Relaxed structures from a DFT study of these cases:
- tris(cyclopentadienyl)lanthanum adsorbed on a full inhibitor layer of (dimethylamino)trimethylsilane (bound by SiMe3(NMe2) + H* → SiC3H9* + C2H7N; 2.8 per nm²) on amorphous SiO2 with 4.1 OH per nm²
- the reaction O-[C3H9Si]* + LaCp3 → O-La(C5H5)2* + [C3H9Si]C5H5 (LaCp3 = tris(cyclopentadienyl)lanthanum) at a full inhibitor layer of (dimethylamino)trimethylsilane (bound by SiMe3(NMe2) + H* → SiC3H9* + C2H7N; 2.8 per nm²) on amorphous SiO2 with 4.1 OH per nm²
- the reaction O-H* + LaCp3 → O-La(C5H5)2* + CpH (LaCp3 = tris(cyclopentadienyl)lanthanum) at a full inhibitor layer of (dimethylamino)trimethylsilane (bound by SiMe3(NMe2) + H* → SiC3H9* + C2H7N; 2.8 per nm²) on amorphous SiO2 with 4.1 OH per nm²
- tris(cyclopentadienyl)lanthanum adsorbed on a full inhibitor layer of (dimethylamino)trimethylsilane (bound by SiMe3(NMe2) + H* → SiC3H9* + C2H7N; 2.8 per nm²), less one molecule per cell, on amorphous SiO2 with 4.1 OH per nm²
- the reaction O-H* + LaCp3 → O-La(C5H5)2* + CpH (LaCp3 = tris(cyclopentadienyl)lanthanum) at a full inhibitor layer of (dimethylamino)trimethylsilane (bound by SiMe3(NMe2) + H* → SiC3H9* + C2H7N; 2.8 per nm²), less one molecule per cell, on amorphous SiO2 with 4.1 OH per nm²
- the reaction O-[C3H9Si]* + LaCp3 → O-La(C5H5)2* + [C3H9Si]C5H5 (LaCp3 = tris(cyclopentadienyl)lanthanum) at a full inhibitor layer of (dimethylamino)trimethylsilane (bound by SiMe3(NMe2) + H* → SiC3H9* + C2H7N; 2.8 per nm²), less one molecule per cell, on amorphous SiO2 with 4.1 OH per nm²

They can include metastable forms and reference structures, such as a clean host or a free molecule. Learned potentials proposed many of the starting structures, and made any amorphous part.

A slab (C24H51LaO60Si32), relaxed in r2SCAN+rVV10 with the first 34 atoms held:
168
Lattice="12.0481 0 0 -0.1842 12.0409 0 0 0 30" pbc="T T F"
H 6.495 8.504 6
H 1.397 2.37 6.221
H 5.891 4.253 6.189
H 11.44 11.547 6.236
O 0.269 11.591 6.618
O 0.771 2.226 6.933
O 8.161 3.645 7.092
H 10.633 4.226 7.212
Si 6.606 3.958 7.436
Si 6.571 8.685 7.449
Si 0.771 0.764 7.654
O 7.192 10.182 7.744
H 2.94 4.14 7.884
Si 9.444 3.98 8.027
O 5.941 2.668 8.148
O 7.549 7.546 8.092
O 5.076 8.57 8.086
O 2.237 0.405 8.21
O 6.488 5.182 8.481
O 9.145 0.083 8.704
O 11.695 0.874 8.784
O 9.067 5.368 8.81
O 3.884 10.753 8.875
O 9.703 2.679 8.951
Si 7.654 6.183 8.968
Si 7.948 10.878 9.001
Si 3.326 0.06 9.346
Si 10.2 1.178 9.301
Si 4.285 9.267 9.312
O 8.806 9.659 9.647
O 2.968 8.441 9.835
O 6.863 11.426 10.101
O 5.329 9.28 10.562
O 2.308 11.819 10.685
Si 3.001 4.302 9.335
O 2.978 5.895 9.504
O 4.469 1.166 9.663
Si 5.358 2.52 9.663
O 4.374 3.75 9.984
O 1.791 3.594 10.15
O 7.284 6.451 10.514
Si 2.836 7.036 10.607
O 6.535 2.64 10.784
O 10.356 1.093 10.902
Si 9.221 9.474 11.204
O 1.408 6.823 11.358
O 10.712 9.993 11.468
O 11.743 3.285 11.59
O 4.13 7.053 11.602
O 9.061 3.18 11.733
Si 1.312 3.33 11.678
O 9.013 7.956 11.691
Si 7.128 11.475 11.718
Si 10.463 2.359 11.919
Si 7.672 7.081 11.936
Si 4.975 8.416 11.924
Si 7.622 2.457 11.973
Si 2.004 0.304 12.128
O 7.926 0.874 12.058
O 8.218 10.365 12.087
O 1.973 1.934 12.207
O 0.327 11.818 12.37
O 6.417 7.973 12.525
O 1.746 4.59 12.639
Si 1.215 6.125 12.824
Si 11.416 10.601 12.791
O 5.936 11.228 12.789
O 4.007 9.278 12.886
O 7.988 5.961 13.046
O 2.773 11.66 13.245
O 0.246 9.349 13.334
O 10.698 1.815 13.407
O 7.16 2.851 13.474
O 11.79 6.071 13.519
O 1.979 7.212 13.783
O 10.327 11.231 13.829
Si 3.38 10.332 13.949
Si 1.177 8.521 14.368
Si 5.959 11.328 14.436
Si 10.282 0.678 14.484
H 4.451 3.354 14.627
Si 8.356 6.236 14.611
H 0.195 3.467 14.725
H 5.351 4.876 14.668
O 9.715 7.132 14.654
O 6.174 0.846 14.838
Si 7.367 1.927 14.811
H 1.531 2.317 14.845
H 6.65 7.645 14.775
O 8.752 1.084 14.867
Si 11.226 6.665 14.949
O 2.288 9.564 14.873
O 4.533 10.784 14.96
O 7.116 10.473 15.142
C 4.771 4.176 15.274
O 7.12 7.005 15.321
C 0.863 2.962 15.424
O 8.758 4.905 15.425
O 0.134 7.902 15.452
H 3.879 4.696 15.625
H 8.112 4.22 15.705
O 11.215 0.728 15.783
H 1.48 3.717 15.911
H 9.688 9.522 15.98
O 7.186 2.906 16.086
O 11.316 5.665 16.221
H 2.119 5.884 16.22
H 10.559 5.064 16.302
Si 11.986 1.921 16.661
Si 5.739 3.552 16.734
C 9.062 9.282 16.842
Si 7.465 10.216 16.77
H 9.813 3.11 16.918
H 8.901 8.205 16.856
H 4.552 1.38 16.983
H 5.86 8.34 17.042
H 11.771 10.262 16.977
H 2.355 9.834 17.218
C 2.347 5.933 17.276
H 8.757 0.331 17.356
H 1.917 0.612 17.378
H 6.769 5.712 17.406
H 3.617 7.75 17.412
H 7.003 0.465 17.541
C 6.051 9.288 17.547
H 5.133 9.881 17.539
C 4.81 2.221 17.63
C 10.639 2.826 17.575
H 9.609 9.557 17.743
C 7.672 11.838 17.664
C 1.135 1.195 17.868
C 6.276 4.878 17.908
C 3.129 6.922 17.901
C 0.255 10.09 17.901
H 3.879 2.657 18.003
C 1.645 9.873 18.029
H 11.016 3.723 18.066
H 1.254 4.181 18.112
C 1.895 5.033 18.27
H 1.626 2.01 18.408
H 10.218 2.181 18.351
H 5.396 5.278 18.42
H 5.36 1.842 18.494
H 9.576 5.455 18.545
H 0.656 0.546 18.602
H 6.289 9.056 18.589
H 6.954 4.476 18.666
H 7.764 11.625 18.734
La 0.445 7.404 18.759
C 11.744 10.108 19.197
C 3.149 6.646 19.287
C 10.091 5.938 19.364
H 9.101 7.931 19.437
C 1.943 9.754 19.4
H 10.705 10.265 19.448
C 2.396 5.472 19.511
C 9.837 7.248 19.836
H 2.923 9.593 19.824
H 3.679 7.211 20.04
H 11.496 4.371 20.096
C 0.74 9.89 20.124
C 11.089 5.367 20.179
H 2.231 4.996 20.467
C 10.67 7.479 20.946
C 11.46 6.327 21.15
H 0.64 9.859 21.199
H 10.699 8.38 21.54
H 0.138 6.185 21.938

A slab (C9H36O60Si32), relaxed in r2SCAN+rVV10 with the first 34 atoms held:
137
Lattice="12.0481 0 0 -0.1842 12.0409 0 0 0 27.5" pbc="T T F"
H 6.495 8.504 6
H 1.397 2.37 6.221
H 5.891 4.253 6.189
H 11.44 11.547 6.235
O 0.269 11.591 6.618
O 0.771 2.226 6.933
O 8.161 3.645 7.092
H 10.633 4.226 7.212
Si 6.606 3.958 7.436
Si 6.571 8.685 7.449
Si 0.771 0.764 7.654
O 7.192 10.182 7.743
H 2.94 4.14 7.884
Si 9.444 3.98 8.027
O 5.941 2.668 8.148
O 7.549 7.546 8.092
O 5.076 8.57 8.086
O 2.237 0.405 8.21
O 6.488 5.182 8.481
O 9.145 0.083 8.704
O 11.695 0.874 8.784
O 9.067 5.368 8.81
O 3.884 10.753 8.875
O 9.703 2.679 8.951
Si 7.654 6.183 8.968
Si 7.948 10.878 9
Si 3.326 0.06 9.347
Si 10.2 1.178 9.301
Si 4.285 9.267 9.312
O 8.806 9.659 9.647
O 2.968 8.441 9.835
O 6.863 11.426 10.101
O 5.329 9.28 10.562
O 2.308 11.819 10.685
Si 3.012 4.303 9.329
O 3.03 5.898 9.463
O 4.471 1.162 9.661
Si 5.357 2.516 9.657
O 4.375 3.742 9.99
O 1.797 3.613 10.152
O 7.289 6.451 10.516
Si 2.856 7.023 10.578
O 6.542 2.636 10.765
O 10.34 1.097 10.906
Si 9.22 9.474 11.206
O 1.414 6.785 11.281
O 10.707 9.999 11.476
O 11.741 3.276 11.564
O 4.138 7.042 11.588
O 9.047 3.183 11.739
Si 1.309 3.329 11.674
O 9.01 7.958 11.7
Si 7.122 11.471 11.718
Si 10.455 2.369 11.916
Si 7.671 7.079 11.943
Si 4.971 8.41 11.922
Si 7.608 2.46 11.965
Si 1.997 0.299 12.13
O 7.903 0.876 12.075
O 8.215 10.368 12.086
O 1.974 1.933 12.208
O 0.311 11.836 12.364
O 6.412 7.967 12.53
O 1.719 4.587 12.646
Si 1.189 6.134 12.757
Si 11.39 10.629 12.802
O 5.928 11.203 12.783
O 3.992 9.263 12.881
O 7.984 5.955 13.05
O 2.747 11.633 13.255
O 10.69 1.863 13.421
O 7.098 2.871 13.448
O 11.735 6.133 13.366
O 0.21 9.393 13.383
O 1.953 7.224 13.709
O 10.285 11.288 13.806
Si 3.356 10.298 13.957
Si 1.143 8.498 14.363
Si 5.941 11.316 14.427
Si 10.227 0.725 14.475
H 4.281 3.509 14.596
Si 8.351 6.177 14.624
H 5.248 4.985 14.707
O 9.709 7.06 14.713
O 6.115 0.843 14.8
Si 7.288 1.943 14.782
H 6.638 7.576 14.82
O 8.696 1.143 14.853
Si 11.24 6.576 14.88
O 2.272 9.524 14.888
H 0.633 3.239 15.014
O 4.526 10.748 14.956
O 7.126 10.515 15.153
H 1.887 2.01 15.252
C 4.642 4.281 15.281
O 8.724 4.814 15.401
O 7.113 6.93 15.353
O 0.126 7.807 15.415
H 8.046 4.178 15.711
H 3.768 4.823 15.652
O 11.109 0.751 15.803
C 1.172 2.66 15.765
O 11.39 5.37 15.94
H 10.583 4.841 16.017
O 7.043 2.911 16.06
H 1.737 3.373 16.369
H 9.261 8.584 16.414
H 9.954 10.204 16.375
Si 5.603 3.548 16.696
H 4.405 1.377 16.842
Si 0.007 1.661 16.815
Si 7.519 10.304 16.778
C 9.215 9.571 16.871
H 6.178 8.233 17.132
H 10.087 3.111 17.229
H 1.412 11.866 17.277
H 8.514 0.557 17.354
H 6.76 0.442 17.546
C 4.627 2.199 17.525
H 6.695 5.638 17.455
H 5.226 9.688 17.465
C 6.214 9.233 17.564
C 7.516 11.944 17.67
C 10.905 2.715 17.839
C 0.94 0.457 17.881
H 3.674 2.611 17.869
C 6.152 4.82 17.93
H 9.512 9.475 17.919
H 11.42 3.563 18.295
H 5.143 1.796 18.399
H 5.287 5.252 18.439
H 0.07 11.844 18.425
H 1.563 0.974 18.615
H 10.447 2.124 18.636
H 6.424 9.125 18.633
H 6.796 4.37 18.69
H 7.641 11.751 18.74

A slab (C9H36O60Si32), relaxed in r2SCAN+rVV10 with the first 34 atoms held:
137
Lattice="12.0481 0 0 -0.1842 12.0409 0 0 0 27.5" pbc="T T F"
H 6.495 8.504 6
H 1.397 2.37 6.221
H 5.891 4.253 6.189
H 11.44 11.547 6.235
O 0.269 11.591 6.618
O 0.771 2.226 6.933
O 8.161 3.645 7.092
H 10.633 4.226 7.212
Si 6.606 3.958 7.436
Si 6.571 8.685 7.449
Si 0.771 0.764 7.654
O 7.192 10.182 7.743
H 2.94 4.14 7.884
Si 9.444 3.98 8.027
O 5.941 2.668 8.148
O 7.549 7.546 8.092
O 5.076 8.57 8.086
O 2.237 0.405 8.21
O 6.488 5.182 8.481
O 9.145 0.083 8.704
O 11.695 0.874 8.784
O 9.067 5.368 8.81
O 3.884 10.753 8.875
O 9.703 2.679 8.951
Si 7.654 6.183 8.968
Si 7.948 10.878 9
Si 3.326 0.06 9.347
Si 10.2 1.178 9.301
Si 4.285 9.267 9.312
O 8.806 9.659 9.647
O 2.968 8.441 9.835
O 6.863 11.426 10.101
O 5.329 9.28 10.562
O 2.308 11.819 10.685
Si 3.013 4.302 9.327
O 3.04 5.898 9.453
O 4.472 1.16 9.661
Si 5.356 2.515 9.656
O 4.373 3.74 9.991
O 1.795 3.616 10.148
O 7.289 6.452 10.516
Si 2.86 7.02 10.57
O 6.543 2.638 10.758
O 10.337 1.099 10.907
Si 9.213 9.479 11.211
O 1.413 6.776 11.26
O 10.693 10.013 11.501
O 11.738 3.276 11.555
O 4.138 7.038 11.584
O 9.042 3.187 11.745
Si 1.306 3.326 11.668
O 9.007 7.962 11.703
Si 7.115 11.476 11.719
Si 10.451 2.374 11.916
Si 7.671 7.079 11.943
Si 4.971 8.406 11.919
Si 7.601 2.463 11.964
Si 1.994 0.295 12.129
O 7.899 0.88 12.071
O 8.204 10.369 12.091
O 1.971 1.929 12.2
O 0.31 11.833 12.373
O 6.41 7.964 12.53
O 1.717 4.583 12.641
Si 1.184 6.13 12.738
Si 11.379 10.64 12.827
O 5.917 11.214 12.782
O 3.99 9.258 12.877
O 7.985 5.953 13.047
O 11.727 6.134 13.336
O 2.741 11.624 13.256
O 10.69 1.879 13.424
O 7.07 2.876 13.439
O 0.183 9.396 13.417
O 1.945 7.224 13.686
O 10.298 11.317 13.846
Si 3.353 10.288 13.955
Si 1.134 8.483 14.364
Si 5.929 11.323 14.427
Si 10.21 0.763 14.493
H 4.255 3.532 14.644
Si 8.351 6.164 14.621
O 9.713 7.04 14.717
O 6.087 0.851 14.804
O 8.665 1.153 14.829
Si 7.259 1.952 14.776
H 5.216 5.011 14.758
H 6.638 7.564 14.826
H 1.883 1.839 14.929
Si 11.243 6.542 14.861
O 2.27 9.506 14.882
O 4.519 10.74 14.956
O 7.121 10.531 15.147
H 0.772 3.202 15.16
C 4.618 4.299 15.332
O 8.722 4.794 15.389
O 7.116 6.916 15.355
O 0.135 7.761 15.416
C 1.354 2.435 15.676
H 8.044 4.164 15.712
H 3.745 4.835 15.714
O 11.028 0.86 15.855
H 10.565 4.783 15.93
O 11.386 5.298 15.88
O 7.024 2.919 16.056
H 2.107 2.952 16.273
H 9.295 8.631 16.338
H 9.969 10.258 16.377
H 1.368 11.321 16.536
Si 5.604 3.564 16.726
Si 0.266 1.386 16.756
C 9.235 9.595 16.839
Si 7.532 10.317 16.766
H 4.383 1.405 16.909
H 6.238 8.223 17.15
H 8.517 0.574 17.342
H 5.246 9.661 17.437
C 0.984 11.919 17.366
H 6.765 0.443 17.546
H 6.743 5.636 17.469
C 4.656 2.215 17.589
C 6.244 9.233 17.561
C 7.526 11.954 17.663
H 11.112 3.265 17.839
C 6.181 4.834 17.949
H 9.527 9.454 17.884
H 2.022 0.158 17.989
H 3.732 2.632 18
H 0.33 11.278 17.962
C 11.619 2.36 18.18
H 5.221 1.795 18.423
H 5.324 5.289 18.451
H 6.44 9.154 18.634
H 10.902 1.762 18.748
H 6.813 4.377 18.715
H 7.659 11.759 18.732
H 0.363 2.671 18.866

A slab (C24H51LaO60Si32), relaxed in r2SCAN+rVV10 with the first 34 atoms held:
168
Lattice="12.0481 0 0 -0.1842 12.0409 0 0 0 30" pbc="T T F"
H 6.495 8.504 6
H 1.397 2.37 6.221
H 5.891 4.253 6.189
H 11.44 11.547 6.235
O 0.269 11.591 6.618
O 0.771 2.226 6.933
O 8.161 3.645 7.092
H 10.633 4.226 7.212
Si 6.606 3.958 7.436
Si 6.571 8.685 7.449
Si 0.771 0.764 7.654
O 7.192 10.182 7.744
H 2.94 4.14 7.884
Si 9.444 3.98 8.027
O 5.941 2.668 8.148
O 7.549 7.546 8.092
O 5.076 8.57 8.086
O 2.237 0.405 8.21
O 6.488 5.182 8.481
O 9.145 0.083 8.704
O 11.695 0.874 8.784
O 9.067 5.368 8.81
O 3.884 10.753 8.875
O 9.703 2.679 8.951
Si 7.654 6.183 8.968
Si 7.948 10.878 9.001
Si 3.326 0.06 9.346
Si 10.2 1.178 9.301
Si 4.285 9.267 9.312
O 8.806 9.659 9.647
O 2.968 8.441 9.835
O 6.863 11.426 10.101
O 5.329 9.28 10.562
O 2.308 11.819 10.685
Si 3.001 4.307 9.337
O 2.962 5.898 9.513
O 4.467 1.17 9.665
Si 5.359 2.524 9.664
O 4.377 3.757 9.982
O 1.797 3.591 10.156
O 7.297 6.458 10.515
Si 2.827 7.039 10.621
O 6.539 2.645 10.785
O 10.366 1.103 10.902
Si 9.23 9.478 11.2
O 1.412 6.81 11.398
O 10.722 10.012 11.426
O 11.762 3.291 11.615
O 4.133 7.052 11.603
O 9.07 3.18 11.745
Si 1.333 3.339 11.69
O 9.028 7.963 11.698
Si 7.135 11.475 11.714
Si 10.476 2.363 11.927
Si 7.691 7.078 11.944
Si 4.986 8.411 11.924
Si 7.628 2.46 11.973
Si 2.025 0.316 12.129
O 7.929 0.876 12.055
O 8.228 10.37 12.085
O 1.998 1.945 12.224
O 0.344 11.844 12.378
O 6.427 7.965 12.526
O 1.794 4.585 12.656
Si 11.433 10.609 12.748
O 5.939 11.222 12.779
Si 1.252 6.117 12.881
O 4.018 9.275 12.887
O 8.014 5.952 13.039
O 0.298 9.362 13.242
O 2.819 11.676 13.225
O 10.71 1.799 13.408
O 7.156 2.845 13.476
O 11.894 6.007 13.679
O 2.023 7.25 13.789
O 10.328 11.212 13.784
Si 3.404 10.344 13.939
Si 1.198 8.565 14.321
Si 5.974 11.317 14.423
Si 10.274 0.651 14.459
H 4.54 2.732 14.619
H 0.774 3.013 14.623
Si 8.431 6.154 14.608
O 9.79 7.036 14.648
O 6.178 0.829 14.83
Si 7.37 1.913 14.804
H 4.671 4.487 14.806
H 6.704 7.542 14.789
O 8.75 1.063 14.851
O 2.29 9.611 14.864
O 4.559 10.763 14.964
Si 11.293 6.64 15.095
O 7.147 10.481 15.113
C 4.474 3.552 15.336
O 7.209 6.94 15.346
O 8.791 4.79 15.367
O 0.146 8.035 15.43
H 2.531 1.066 15.473
H 11.423 3.599 15.534
H 9.36 8.997 15.53
C 0.371 3.163 15.627
H 3.448 3.584 15.701
H 8.113 4.186 15.724
O 11.174 0.651 15.78
H 2.364 5.508 15.866
O 7.148 2.852 16.104
H 0.988 3.902 16.13
H 1.665 11.638 16.176
C 1.965 0.671 16.32
Si 0.327 1.54 16.511
O 11.436 5.927 16.491
H 3.549 7.804 16.543
C 9.25 9.366 16.546
H 10.048 10.084 16.725
Si 7.608 10.199 16.701
Si 5.646 3.307 16.764
C 2.581 5.824 16.874
H 6.369 5.646 17.123
H 6.104 8.236 17.079
H -0.003 10.504 17.118
H 2.574 0.806 17.216
C 3.191 7.048 17.229
H 9.374 8.518 17.224
H 8.87 0.316 17.329
H 4.876 1.019 17.391
C 6.28 9.204 17.548
H 7.125 0.396 17.601
H 5.337 9.758 17.563
H 10.16 4.64 17.717
C 5.992 4.833 17.745
C 7.814 11.788 17.655
C 5.047 1.966 17.906
La 0.503 7.302 18.042
H 1.798 4.159 18.125
C 2.284 5.121 18.057
C 0.246 10.102 18.088
H 2.472 10.089 18.055
H 5.079 5.182 18.231
C 11.899 1.649 18.306
H 4.097 2.287 18.345
H 10.947 2.168 18.435
H 8.3 6.42 18.396
H 6.725 4.615 18.527
C 3.291 7.091 18.635
H 6.567 9.018 18.588
C 1.552 9.883 18.585
H 11.8 0.645 18.725
H 5.746 1.799 18.729
H 7.961 11.532 18.71
C 9.865 4.806 18.761
H 0.614 2.171 18.889
C 9.182 6.119 18.943
H 9.204 3.97 19.031
H 10.301 9.778 19.018
C 11.375 9.71 19.084
C 2.713 5.915 19.152
H 3.738 7.888 19.209
C 11.025 4.886 19.699
H 11.741 4.092 19.85
C 9.83 6.837 19.886
C 1.436 9.36 19.89
H 2.647 5.644 20.197
C 0.067 9.246 20.195
H 9.553 7.815 20.252
C 10.979 6.067 20.363
H 2.251 9.094 20.546
H 11.661 6.387 21.141
H 11.704 8.912 21.138

A slab (C19H45LaO60Si32), relaxed in r2SCAN+rVV10 with the first 34 atoms held:
157
Lattice="12.0481 0 0 -0.1842 12.0409 0 0 0 30" pbc="T T F"
H 6.495 8.504 6
H 1.397 2.37 6.221
H 5.891 4.253 6.189
H 11.44 11.547 6.235
O 0.269 11.591 6.618
O 0.771 2.226 6.933
O 8.161 3.645 7.092
H 10.633 4.226 7.212
Si 6.606 3.958 7.436
Si 6.571 8.685 7.449
Si 0.771 0.764 7.654
O 7.192 10.182 7.744
H 2.94 4.14 7.884
Si 9.444 3.98 8.027
O 5.941 2.668 8.148
O 7.549 7.546 8.092
O 5.076 8.57 8.086
O 2.237 0.405 8.21
O 6.488 5.182 8.481
O 9.145 0.083 8.704
O 11.695 0.874 8.784
O 9.067 5.368 8.81
O 3.884 10.753 8.875
O 9.703 2.679 8.951
Si 7.654 6.183 8.968
Si 7.948 10.878 9.001
Si 3.326 0.06 9.346
Si 10.2 1.178 9.301
Si 4.285 9.267 9.312
O 8.806 9.659 9.647
O 2.968 8.441 9.835
O 6.863 11.426 10.101
O 5.329 9.28 10.562
O 2.308 11.819 10.685
Si 3.013 4.303 9.328
O 3.03 5.898 9.46
O 4.471 1.162 9.662
Si 5.358 2.516 9.659
O 4.375 3.742 9.989
O 1.796 3.614 10.147
O 7.288 6.46 10.513
Si 2.863 7.022 10.577
O 6.539 2.637 10.77
O 10.34 1.101 10.907
Si 9.213 9.476 11.208
O 1.425 6.786 11.289
O 10.695 10.02 11.478
O 11.744 3.276 11.562
O 4.145 7.038 11.586
O 9.042 3.181 11.75
Si 1.312 3.325 11.669
O 9.012 7.96 11.704
Si 7.115 11.47 11.72
Si 10.454 2.374 11.919
Si 7.673 7.077 11.945
Si 4.975 8.408 11.921
Si 7.602 2.458 11.976
Si 2 0.298 12.128
O 7.898 0.874 12.073
O 8.207 10.365 12.091
O 1.983 1.931 12.197
O 0.312 11.844 12.364
O 6.416 7.973 12.529
O 1.735 4.578 12.644
Si 1.191 6.118 12.754
Si 11.385 10.645 12.8
O 5.917 11.198 12.781
O 3.98 9.248 12.88
O 7.975 5.945 13.04
O 11.73 6.099 13.337
O 2.744 11.622 13.254
O 10.699 1.87 13.423
O 0.205 9.398 13.365
O 7.083 2.859 13.458
O 1.921 7.212 13.733
O 10.308 11.306 13.831
Si 3.352 10.286 13.956
Si 1.115 8.503 14.356
Si 5.935 11.306 14.427
Si 10.224 0.75 14.486
H 4.411 3.297 14.568
Si 8.343 6.138 14.623
H 5.192 4.875 14.722
O 9.722 6.997 14.702
O 6.102 0.829 14.807
O 8.68 1.121 14.832
Si 7.278 1.931 14.793
H 6.69 7.62 14.797
H 1.923 1.496 14.873
Si 11.244 6.48 14.862
O 2.256 9.516 14.889
O 4.522 10.725 14.958
H 1.061 3.034 15.083
O 7.125 10.505 15.141
C 4.629 4.111 15.265
O 7.131 6.954 15.336
O 8.677 4.778 15.385
O 0.066 7.842 15.411
C 1.514 2.19 15.61
H 3.675 4.55 15.56
H 8.012 4.158 15.735
O 11.057 0.823 15.843
O 11.538 5.438 16.008
O 7.04 2.863 16.094
H 2.361 2.572 16.183
H 2.992 6.682 16.174
H 9.412 8.714 16.156
H 10.023 10.368 16.253
Si 0.287 1.371 16.736
Si 5.604 3.504 16.732
C 9.342 9.649 16.711
Si 7.606 10.306 16.739
H 1.234 11.214 16.831
H 4.462 1.306 17.018
H 6.288 8.212 17.129
C 2.763 6.632 17.229
H 8.574 0.566 17.343
H 11.197 3.418 17.395
H 6.667 5.642 17.368
H 6.828 0.407 17.565
H 2.556 4.448 17.596
C 6.385 9.192 17.593
H 5.398 9.662 17.603
C 0.852 11.924 17.571
C 4.721 2.15 17.661
H 9.675 9.478 17.738
C 7.598 11.928 17.659
H 2.76 8.774 17.828
C 6.132 4.848 17.889
La 0.02 6.605 17.91
C 11.673 2.608 17.955
C 2.546 5.458 17.981
H 3.8 2.538 18.104
H 8.675 7.195 18.099
C 2.635 7.735 18.103
H 1.872 0.173 18.212
H 0.116 11.405 18.191
H 9.348 4.635 18.424
H 5.258 5.3 18.364
H 5.338 1.784 18.485
H 10.933 2.176 18.633
H 0.429 3.036 18.562
H 6.683 9.039 18.635
H 6.78 4.455 18.677
H 7.742 11.713 18.723
C 9.393 6.818 18.814
C 9.736 5.465 18.997
C 2.29 5.833 19.322
C 2.35 7.243 19.396
C 10.139 7.586 19.743
H 10.08 8.658 19.88
C 10.701 5.392 20.03
H 2.102 5.161 20.148
H 2.213 7.837 20.288
H 11.155 4.488 20.412
C 10.939 6.704 20.498
H 11.611 6.981 21.299

A slab (C9H36O60Si32), relaxed in r2SCAN+rVV10 with the first 34 atoms held:
137
Lattice="12.0481 0 0 -0.1842 12.0409 0 0 0 27.5" pbc="T T F"
H 6.495 8.504 6
H 1.397 2.37 6.221
H 5.891 4.253 6.189
H 11.44 11.547 6.235
O 0.269 11.591 6.618
O 0.771 2.226 6.933
O 8.161 3.645 7.092
H 10.633 4.226 7.212
Si 6.606 3.958 7.436
Si 6.571 8.685 7.449
Si 0.771 0.764 7.654
O 7.192 10.182 7.743
H 2.94 4.14 7.884
Si 9.444 3.98 8.027
O 5.941 2.668 8.148
O 7.549 7.546 8.092
O 5.076 8.57 8.086
O 2.237 0.405 8.21
O 6.488 5.182 8.481
O 9.145 0.083 8.704
O 11.695 0.874 8.784
O 9.067 5.368 8.81
O 3.884 10.753 8.875
O 9.703 2.679 8.951
Si 7.654 6.183 8.968
Si 7.948 10.878 9
Si 3.326 0.06 9.347
Si 10.2 1.178 9.301
Si 4.285 9.267 9.312
O 8.806 9.659 9.647
O 2.968 8.441 9.835
O 6.863 11.426 10.101
O 5.329 9.28 10.562
O 2.308 11.819 10.685
Si 3.013 4.302 9.327
O 3.04 5.898 9.452
O 4.472 1.161 9.661
Si 5.356 2.515 9.656
O 4.373 3.74 9.991
O 1.796 3.616 10.149
O 7.289 6.453 10.516
Si 2.86 7.019 10.569
O 6.542 2.639 10.758
O 10.337 1.099 10.907
Si 9.213 9.479 11.211
O 1.414 6.775 11.26
O 10.693 10.013 11.501
O 11.738 3.275 11.555
O 4.139 7.038 11.584
O 9.041 3.186 11.745
Si 1.306 3.326 11.669
O 9.007 7.962 11.703
Si 7.115 11.476 11.719
Si 10.451 2.374 11.916
Si 7.671 7.079 11.943
Si 4.971 8.406 11.919
Si 7.6 2.463 11.965
Si 1.994 0.294 12.13
O 7.899 0.88 12.071
O 8.204 10.369 12.091
O 1.97 1.929 12.201
O 0.31 11.832 12.373
O 6.41 7.963 12.531
O 1.717 4.583 12.642
Si 1.185 6.13 12.737
Si 11.38 10.639 12.827
O 5.917 11.215 12.782
O 3.99 9.258 12.877
O 7.985 5.952 13.047
O 11.727 6.135 13.334
O 2.741 11.623 13.256
O 10.691 1.877 13.423
O 7.07 2.876 13.44
O 0.184 9.395 13.417
O 1.946 7.223 13.686
O 10.299 11.315 13.847
Si 3.353 10.287 13.956
Si 1.134 8.482 14.363
Si 5.929 11.324 14.427
Si 10.21 0.761 14.493
Si 8.352 6.16 14.621
H 4.248 3.522 14.668
O 9.713 7.037 14.717
O 6.086 0.851 14.804
O 8.665 1.151 14.827
Si 7.259 1.952 14.776
H 5.2 5.007 14.783
H 6.634 7.552 14.823
H 1.891 1.803 14.939
Si 11.243 6.541 14.86
O 2.27 9.505 14.883
O 4.52 10.739 14.956
O 7.122 10.532 15.147
H 0.808 3.188 15.176
C 4.61 4.288 15.357
O 8.725 4.791 15.387
O 7.116 6.911 15.357
O 0.134 7.761 15.415
C 1.373 2.405 15.688
H 8.047 4.162 15.712
H 3.736 4.816 15.748
O 11.024 0.86 15.856
H 10.569 4.779 15.926
O 11.389 5.295 15.876
O 7.028 2.917 16.058
H 2.136 2.901 16.291
H 9.957 10.181 16.331
H 9.249 8.569 16.4
H 1.332 11.284 16.553
Si 5.612 3.555 16.742
Si 0.264 1.371 16.763
C 9.219 9.561 16.845
Si 7.53 10.315 16.766
H 4.406 1.389 16.933
H 6.154 8.266 17.106
H 8.572 0.547 17.349
C 0.959 11.894 17.38
H 6.815 0.471 17.527
H 6.732 5.642 17.47
H 5.241 9.731 17.495
C 4.679 2.2 17.611
C 6.222 9.254 17.561
C 7.557 11.952 17.66
H 11.134 3.272 17.831
H 9.528 9.476 17.89
H 2.002 0.122 18.002
H 3.756 2.612 18.03
C 6.197 4.827 17.958
H 0.295 11.268 17.98
C 11.621 2.359 18.18
H 5.253 1.783 18.441
H 5.345 5.264 18.485
H 6.454 9.115 18.621
H 10.887 1.775 18.74
H 6.855 4.377 18.705
H 7.667 11.758 18.731
H 0.363 2.656 18.874
